CuCa₃N₂O in #123, (110) face, film 9.8 angstroms in thickness; DFT-HSE06 (remark: doubtful: it includes the strain energy of another functional's geometry); surface energy: 0.6 J/m²